Relaxed structures from a DFT study of Ga on Al's site at the Sb core of the 90° Shockley partial in AlSb (F-43m)

They can include metastable forms and reference structures, such as a clean host or a free molecule. Learned potentials proposed many of the starting structures, and made any amorphous part.

The defect in the dipole's cell (Al287GaSb288, charge -2), relaxed in r2SCAN:
576
Lattice="21.3824 -21.4636 0.0156 23.9224 21.4636 -0.0279 0 0 17.4789" pbc="T T T"
Sb 22.237 -18.344 0.014
Al 24.734 -17.438 0.017
Sb 24.626 -14.761 0.012
Al 19.568 -13.876 0.012
Al 27.113 -13.819 0.006
Sb 11.95 -11.206 0.017
Sb 19.55 -11.191 0.011
Sb 27.085 -11.157 0.005
Al 22.078 -10.293 0.009
Sb 22.123 -7.614 0.012
Sb 29.617 -7.619 0.003
Al 32.128 -6.76 0.017
Al 9.375 -6.673 0.018
Al 17.092 -6.707 0.003
Al 24.648 -6.707 0.009
Sb 32.193 -4.102 0.025
Sb 39.479 -4.136 0.016
Sb 9.283 -3.992 0.02
Sb 17.227 -4.028 0
Sb 24.777 -4.031 0.013
Al 4.179 -3.121 0.013
Al 19.795 -3.14 0.007
Al 27.301 -3.115 0.007
Sb 20.163 -0.478 0.003
Sb 27.601 -0.445 0.011
Al 1.241 0.448 0.025
Al 22.69 0.448 -0.005
Al 38.994 0.352 -0.003
Sb 38.521 3.022 -0.009
Sb 23.018 3.115 0.006
Sb 30.604 3.123 0.017
Sb 15.631 3.257 -0.003
Al 25.554 4.031 0.01
Al 18.125 4.071 0.007
Sb 18.201 6.725 0.007
Sb 25.682 6.708 0.005
Sb 33.289 6.652 0.031
Al 35.847 7.535 -0.005
Al 20.703 7.606 0.002
Al 28.217 7.604 0.012
Sb 20.729 10.271 0.002
Sb 28.261 10.286 0.002
Al 15.721 11.11 0.022
Al 23.231 11.181 -0.005
Al 30.796 11.178 0.012
Sb 23.193 13.854 -0.012
Sb 30.772 13.864 -0.005
Al 18.181 14.675 0
Al 25.7 14.757 -0.013
Sb 25.591 17.432 -0.023
Al 20.54 18.31 -0.021
Al 34.69 -3.233 0.105
Sb 3.793 -0.454 0.096
Al 8.664 0.431 0.064
Al 33.215 3.946 0.062
Sb 15.698 13.759 0.058
Sb 35.076 -0.609 0.218
Al 15.097 0.667 0.326
Al 12.733 0.659 1.409
Sb 13.327 -3.9 2.022
Al 13.265 -6.608 2.118
Sb 37.751 -0.579 2.116
Sb 31.302 -0.49 2.139
Al 42.787 0.451 2.133
Sb 11.933 3.168 2.061
Al 7.061 4.08 2.143
Al 9.472 7.641 2.122
Sb 18.457 -18.343 2.18
Al 20.969 -17.437 2.193
Sb 20.856 -14.76 2.192
Sb 28.362 -14.722 2.173
Al 15.734 -13.913 2.196
Al 23.37 -13.864 2.193
Sb 15.742 -11.204 2.189
Sb 23.337 -11.188 2.191
Sb 30.83 -11.171 2.168
Al 18.282 -10.295 2.198
Al 25.847 -10.279 2.193
Al 33.351 -10.345 2.181
Al 10.694 -10.248 2.206
Sb 33.347 -7.701 2.183
Sb 18.331 -7.604 2.206
Sb 25.881 -7.607 2.193
Sb 10.711 -7.53 2.198
Al 20.875 -6.714 2.2
Al 28.396 -6.718 2.186
Sb 5.5 -3.994 2.206
Sb 21.01 -4.034 2.21
Sb 28.497 -4.045 2.187
Al 31.008 -3.161 2.191
Al 38.272 -3.175 2.191
Al 15.974 -3.077 2.166
Al 23.555 -3.123 2.2
Al 8.026 -3.041 2.244
Sb 23.854 -0.452 2.213
Al 19.047 0.43 2.228
Al 26.392 0.474 2.192
Sb 4.602 3.116 2.184
Sb 19.292 3.104 2.194
Sb 26.8 3.135 2.201
Al 37.156 3.848 2.18
Al 21.8 4.015 2.198
Al 29.374 4.021 2.215
Al 14.379 4.147 2.153
Sb 37.119 6.582 2.175
Sb 21.925 6.69 2.189
Sb 29.484 6.707 2.201
Sb 14.446 6.789 2.186
Al 16.962 7.597 2.192
Al 24.437 7.607 2.191
Al 32.047 7.567 2.227
Sb 16.977 10.249 2.202
Sb 24.483 10.286 2.183
Sb 32.084 10.276 2.198
Al 19.473 11.149 2.187
Al 27.003 11.194 2.186
Sb 19.438 13.811 2.184
Sb 26.982 13.876 2.177
Al 21.924 14.737 2.172
Al 29.506 14.788 2.182
Sb 21.812 17.407 2.159
Al 24.295 18.325 2.158
Sb 23.937 20.996 2.159
Al 35.834 -6.806 2.256
Sb 35.817 -4.155 2.319
Sb 16.55 -0.456 2.262
Al 5.111 0.461 2.254
Sb 34.511 2.991 2.25
Sb 7.713 -0.367 2.415
Al 33.855 0.35 2.383
Sb 12.772 -0.41 3.94
Al 39.067 0.431 4.197
Sb 14.508 -7.531 4.341
Al 12.169 -3.008 4.266
Sb 41.62 -0.465 4.326
Al 30.125 0.445 4.303
Sb 15.544 3.106 4.318
Sb 38.569 3.086 4.348
Al 41.092 4.017 4.34
Al 10.732 4.122 4.27
Sb 10.717 6.779 4.296
Sb 25.573 17.423 4.346
Al 20.568 18.326 4.344
Sb 22.24 -18.339 4.379
Al 24.741 -17.437 4.384
Sb 17.065 -14.764 4.374
Sb 24.622 -14.764 4.378
Al 19.591 -13.867 4.378
Al 27.121 -13.864 4.373
Sb 11.957 -11.199 4.385
Sb 19.565 -11.186 4.377
Sb 27.077 -11.197 4.374
Al 22.09 -10.292 4.378
Al 29.582 -10.319 4.36
Al 14.484 -10.244 4.364
Sb 29.582 -7.667 4.37
Sb 22.135 -7.614 4.379
Al 32.102 -6.875 4.367
Al 17.072 -6.669 4.389
Al 24.656 -6.704 4.377
Al 9.457 -6.548 4.388
Sb 32.106 -4.243 4.352
Sb 39.498 -4.099 4.368
Sb 17.172 -3.98 4.402
Sb 24.787 -4.03 4.379
Sb 9.488 -3.814 4.394
Al 4.152 -3.128 4.378
Al 19.764 -3.119 4.395
Al 27.312 -3.124 4.373
Sb 3.782 -0.458 4.373
Sb 27.602 -0.453 4.367
Al 15.272 0.418 4.419
Al 22.686 0.45 4.434
Al 1.251 0.458 4.351
Sb 23.028 3.117 4.386
Sb 30.657 3.09 4.395
Sb 8.237 3.259 4.362
Al 18.049 3.994 4.369
Al 25.562 4.037 4.385
Sb 33.319 6.615 4.418
Sb 18.167 6.665 4.372
Sb 25.694 6.718 4.376
Al 35.867 7.546 4.364
Al 13.213 7.648 4.367
Al 20.673 7.571 4.37
Al 28.23 7.625 4.379
Sb 20.715 10.241 4.365
Sb 13.209 10.295 4.372
Sb 28.287 10.314 4.369
Al 15.728 11.122 4.382
Al 23.215 11.166 4.366
Al 30.826 11.228 4.372
Sb 15.714 13.771 4.399
Sb 23.184 13.841 4.356
Sb 30.84 13.934 4.361
Al 18.192 14.702 4.367
Al 25.688 14.749 4.357
Al 34.548 -3.306 4.514
Sb 20.135 -0.456 4.478
Al 33.298 3.894 4.453
Al 8.827 0.67 4.698
Sb 34.079 -0.677 4.962
Al 11.185 0.655 5.784
Sb 31.46 -0.644 6.331
Sb 38.002 -0.499 6.423
Sb 11.906 3.17 6.438
Sb 15.769 -11.163 6.546
Sb 30.833 -11.175 6.545
Al 13.26 -6.606 6.548
Sb 13.316 -3.897 6.542
Al 31.001 -3.268 6.533
Al 38.25 -3.184 6.532
Al 42.849 0.466 6.502
Al 14.399 4.04 6.515
Sb 14.43 6.709 6.535
Sb 37.188 6.685 6.55
Al 9.477 7.629 6.498
Al 19.47 11.129 6.546
Al 26.996 11.184 6.55
Sb 19.449 13.791 6.533
Sb 26.97 13.862 6.541
Al 21.931 14.738 6.541
Al 29.491 14.766 6.538
Sb 21.828 17.413 6.527
Al 24.312 18.334 6.536
Sb 24.011 21.013 6.535
Sb 18.461 -18.336 6.563
Al 20.977 -17.437 6.57
Sb 20.86 -14.759 6.568
Sb 28.358 -14.715 6.575
Al 15.792 -13.855 6.559
Al 23.374 -13.866 6.568
Sb 23.337 -11.189 6.566
Al 18.308 -10.278 6.562
Al 25.846 -10.285 6.558
Al 33.343 -10.316 6.573
Al 10.696 -10.246 6.569
Sb 33.342 -7.667 6.579
Sb 18.354 -7.596 6.558
Sb 25.877 -7.615 6.563
Sb 10.709 -7.531 6.57
Al 35.856 -6.843 6.602
Al 20.896 -6.709 6.565
Al 28.393 -6.741 6.559
Sb 35.83 -4.196 6.644
Sb 28.479 -4.075 6.562
Sb 5.472 -4.023 6.555
Sb 21.038 -4.034 6.564
Al 7.986 -3.064 6.559
Al 23.585 -3.121 6.571
Al 15.928 -3.045 6.609
Sb 23.955 -0.458 6.59
Al 18.821 0.441 6.643
Al 4.892 0.45 6.605
Al 26.491 0.471 6.584
Sb 4.59 3.127 6.562
Sb 19.259 3.098 6.562
Sb 26.819 3.139 6.567
Sb 34.744 3.062 6.647
Al 21.78 4.006 6.56
Al 29.387 4.023 6.557
Al 37.286 3.992 6.56
Al 7.06 4.088 6.574
Sb 21.913 6.684 6.556
Sb 29.49 6.709 6.561
Al 16.939 7.571 6.552
Al 24.428 7.601 6.555
Al 32.047 7.585 6.573
Sb 16.968 10.23 6.559
Sb 24.477 10.279 6.55
Sb 32.084 10.288 6.556
Sb 7.382 -0.443 6.654
Sb 16.211 -0.372 6.782
Al 35.537 0.469 6.865
Sb 11.15 -0.433 8.297
Al 11.798 -3.033 8.628
Al 39.17 0.42 8.608
Al 10.742 4.106 8.636
Al 27.118 -13.813 8.748
Sb 27.093 -11.149 8.747
Al 14.498 -10.271 8.737
Al 29.606 -10.271 8.73
Sb 14.543 -7.575 8.71
Sb 29.635 -7.604 8.745
Al 17.099 -6.698 8.746
Sb 39.505 -4.144 8.686
Sb 17.233 -4.021 8.743
Sb 20.175 -0.472 8.75
Sb 41.685 -0.475 8.693
Sb 27.83 -0.449 8.702
Al 22.708 0.45 8.746
Al 30.457 0.442 8.685
Sb 8.298 3.122 8.727
Sb 23.02 3.118 8.745
Sb 30.706 3.114 8.715
Sb 38.578 3.068 8.75
Sb 15.626 3.257 8.736
Al 25.556 4.034 8.742
Al 41.098 4.021 8.735
Al 18.118 4.075 8.746
Sb 18.197 6.729 8.742
Sb 25.681 6.711 8.741
Sb 10.707 6.761 8.682
Al 13.213 7.611 8.719
Al 20.698 7.608 8.74
Al 28.217 7.605 8.74
Al 35.874 7.566 8.736
Sb 13.209 10.264 8.731
Sb 20.728 10.271 8.736
Sb 28.262 10.287 8.736
Al 15.726 11.1 8.745
Al 23.229 11.183 8.735
Al 30.795 11.184 8.738
Sb 23.196 13.856 8.729
Sb 30.771 13.868 8.73
Al 18.199 14.662 8.71
Al 25.703 14.76 8.73
Sb 25.595 17.434 8.724
Al 20.568 18.308 8.71
Sb 22.238 -18.339 8.763
Al 24.736 -17.434 8.762
Sb 17.064 -14.757 8.753
Sb 24.63 -14.756 8.755
Al 19.591 -13.859 8.756
Sb 11.959 -11.183 8.759
Sb 19.565 -11.175 8.753
Al 22.093 -10.282 8.753
Sb 22.14 -7.601 8.756
Al 9.375 -6.671 8.757
Al 24.668 -6.696 8.754
Al 32.149 -6.735 8.763
Sb 32.215 -4.061 8.764
Sb 9.281 -3.991 8.761
Sb 24.815 -4.017 8.757
Al 4.183 -3.119 8.757
Al 19.803 -3.134 8.752
Al 27.352 -3.106 8.754
Sb 3.805 -0.451 8.847
Al 8.66 0.432 8.805
Al 1.259 0.456 8.788
Al 33.318 3.941 8.784
Sb 33.326 6.65 8.75
Sb 15.713 13.748 8.763
Al 34.751 -3.288 8.887
Al 15.089 0.669 9.067
Sb 35.311 -0.674 9.301
Al 12.726 0.66 10.149
Sb 37.911 -0.699 10.663
Sb 13.326 -3.898 10.762
Sb 11.931 3.169 10.801
Sb 18.463 -18.339 10.948
Al 20.976 -17.431 10.949
Sb 20.86 -14.755 10.941
Sb 28.362 -14.719 10.915
Al 15.746 -13.902 10.939
Al 23.375 -13.857 10.938
Sb 15.749 -11.195 10.932
Sb 23.347 -11.18 10.935
Sb 30.827 -11.167 10.913
Al 18.289 -10.288 10.94
Al 25.858 -10.266 10.936
Al 33.341 -10.334 10.931
Al 10.696 -10.242 10.948
Sb 33.335 -7.684 10.944
Sb 18.339 -7.597 10.947
Sb 25.904 -7.593 10.937
Sb 10.711 -7.525 10.939
Al 20.885 -6.707 10.941
Al 28.421 -6.695 10.933
Al 13.265 -6.605 10.86
Sb 5.5 -3.995 10.949
Sb 21.029 -4.026 10.949
Sb 28.55 -4.018 10.941
Al 38.285 -3.338 10.89
Al 15.973 -3.075 10.905
Al 23.58 -3.115 10.937
Sb 23.942 -0.449 10.926
Al 26.519 0.458 10.884
Al 42.794 0.458 10.914
Sb 4.603 3.118 10.929
Sb 19.29 3.11 10.931
Sb 26.824 3.13 10.912
Al 37.17 3.875 10.934
Al 21.799 4.021 10.933
Al 29.397 4.007 10.908
Al 7.062 4.082 10.886
Al 14.376 4.146 10.892
Sb 37.132 6.602 10.918
Sb 21.922 6.696 10.927
Sb 29.494 6.698 10.913
Sb 14.446 6.787 10.924
Al 9.471 7.644 10.866
Al 16.961 7.597 10.929
Al 24.436 7.61 10.927
Al 32.047 7.585 10.931
Sb 16.976 10.248 10.934
Sb 24.482 10.288 10.923
Sb 32.084 10.288 10.92
Al 19.474 11.144 10.92
Al 27.003 11.194 10.922
Sb 19.441 13.805 10.91
Sb 26.981 13.875 10.918
Al 21.925 14.735 10.913
Al 29.506 14.786 10.922
Sb 21.812 17.406 10.903
Al 24.295 18.326 10.904
Sb 23.939 20.998 10.919
Al 35.857 -6.905 10.987
Al 31.074 -3.129 10.966
Al 8.025 -3.042 10.986
Sb 16.547 -0.454 10.999
Sb 31.489 -0.465 10.972
Al 19.041 0.436 10.963
Al 5.114 0.462 11.006
Sb 34.526 3.071 11.027
Sb 35.841 -4.28 11.066
Sb 7.714 -0.368 11.159
Al 34.024 0.441 11.322
Sb 12.771 -0.41 12.68
Al 12.168 -3.007 13.007
Sb 41.495 -0.479 13.036
Al 38.865 0.344 13.032
Al 10.732 4.12 13.01
Sb 10.716 6.775 13.035
Sb 22.248 -18.337 13.129
Al 24.747 -17.43 13.129
Sb 17.037 -14.797 13.121
Sb 24.629 -14.755 13.122
Al 19.568 -13.884 13.124
Al 27.128 -13.848 13.115
Sb 11.957 -11.202 13.128
Sb 19.556 -11.2 13.119
Sb 27.093 -11.175 13.116
Al 22.085 -10.296 13.119
Al 29.598 -10.281 13.104
Al 14.481 -10.247 13.108
Sb 22.139 -7.616 13.118
Sb 29.621 -7.616 13.118
Sb 14.508 -7.533 13.082
Al 32.136 -6.766 13.131
Al 17.071 -6.67 13.128
Al 24.662 -6.699 13.118
Al 9.456 -6.549 13.129
Sb 32.203 -4.105 13.149
Sb 39.502 -4.145 13.109
Sb 17.173 -3.98 13.138
Sb 24.808 -4.023 13.117
Sb 9.488 -3.815 13.135
Al 4.148 -3.132 13.122
Al 19.765 -3.117 13.126
Al 27.337 -3.109 13.12
Sb 3.776 -0.461 13.122
Sb 27.666 -0.441 13.105
Al 22.706 0.448 13.132
Al 1.243 0.455 13.112
Al 30.202 0.478 13.104
Sb 38.504 3.023 13.109
Sb 15.546 3.106 13.056
Sb 23.035 3.117 13.112
Sb 30.622 3.135 13.123
Sb 8.238 3.256 13.102
Al 18.05 3.999 13.108
Al 25.572 4.029 13.103
Al 41.043 3.978 13.098
Sb 18.167 6.672 13.114
Sb 25.699 6.712 13.104
Sb 33.291 6.686 13.138
Al 35.857 7.541 13.111
Al 13.211 7.643 13.105
Al 20.672 7.576 13.111
Al 28.235 7.615 13.102
Sb 20.71 10.248 13.108
Sb 13.207 10.288 13.11
Sb 28.289 10.307 13.101
Al 15.732 11.093 13.129
Al 23.214 11.166 13.107
Al 30.826 11.225 13.106
Sb 23.178 13.841 13.101
Sb 30.84 13.931 13.099
Al 18.195 14.665 13.103
Al 25.685 14.747 13.099
Sb 25.567 17.42 13.092
Al 20.552 18.323 13.081
Sb 20.149 -0.455 13.196
Al 15.271 0.419 13.156
Al 33.218 3.995 13.189
Sb 15.72 13.731 13.155
Al 34.702 -3.253 13.25
Al 8.83 0.668 13.44
Sb 35.168 -0.647 13.477
Al 11.188 0.655 14.526
Al 42.747 0.435 15.237
Sb 11.909 3.169 15.177
Al 9.476 7.626 15.236
Sb 18.442 -18.355 15.304
Al 20.96 -17.446 15.308
Sb 20.85 -14.767 15.308
Sb 28.357 -14.716 15.314
Al 15.722 -13.924 15.301
Al 23.367 -13.867 15.307
Sb 15.739 -11.214 15.285
Sb 23.338 -11.188 15.305
Sb 30.827 -11.18 15.283
Al 18.28 -10.308 15.3
Al 25.849 -10.274 15.297
Al 33.335 -10.326 15.307
Al 10.694 -10.249 15.31
Sb 33.333 -7.681 15.317
Sb 18.339 -7.619 15.295
Sb 25.889 -7.6 15.303
Sb 10.709 -7.533 15.31
Al 20.882 -6.723 15.299
Al 28.404 -6.701 15.301
Al 13.259 -6.608 15.287
Sb 5.473 -4.03 15.294
Sb 21.025 -4.045 15.295
Sb 28.52 -4.028 15.311
Sb 13.317 -3.898 15.28
Al 38.262 -3.267 15.295
Al 7.986 -3.067 15.299
Al 23.57 -3.129 15.297
Al 31.04 -3.139 15.323
Al 15.93 -3.045 15.345
Sb 37.833 -0.642 15.255
Sb 23.923 -0.463 15.304
Sb 31.339 -0.471 15.306
Al 4.896 0.448 15.345
Al 26.446 0.474 15.286
Sb 4.596 3.125 15.301
Sb 19.265 3.098 15.297
Sb 26.799 3.139 15.301
Al 37.108 3.819 15.307
Al 14.403 4.037 15.254
Al 21.788 4.003 15.293
Al 29.357 4.039 15.307
Al 7.063 4.087 15.313
Sb 37.11 6.563 15.29
Sb 14.433 6.705 15.273
Sb 21.918 6.682 15.294
Sb 29.478 6.722 15.3
Al 16.942 7.57 15.3
Al 24.435 7.593 15.291
Al 32.031 7.601 15.323
Sb 16.968 10.229 15.316
Sb 24.478 10.273 15.288
Sb 32.077 10.299 15.301
Al 19.467 11.134 15.295
Al 26.999 11.175 15.287
Sb 19.436 13.797 15.295
Sb 26.97 13.854 15.28
Al 21.919 14.74 15.284
Al 29.492 14.758 15.279
Sb 21.806 17.415 15.273
Al 24.292 18.334 15.276
Sb 23.943 21.009 15.268
Al 35.849 -6.882 15.355
Sb 35.832 -4.259 15.411
Sb 7.384 -0.446 15.394
Al 18.829 0.44 15.367
Sb 34.459 2.999 15.361
Sb 16.217 -0.372 15.515
Ga 33.878 0.345 15.521
Sb 11.155 -0.434 17.038
Sb 14.538 -7.588 17.447
Al 11.8 -3.034 17.366
Sb 41.568 -0.486 17.431
Al 10.744 4.104 17.375
Sb 10.709 6.758 17.419
Sb 17.037 -14.783 17.486
Al 14.486 -10.287 17.473
Al 29.597 -10.282 17.467
Al 30.13 0.472 17.456
Sb 8.301 3.12 17.465
Al 41.043 3.993 17.458
Al 13.216 7.605 17.455
Sb 13.211 10.255 17.461
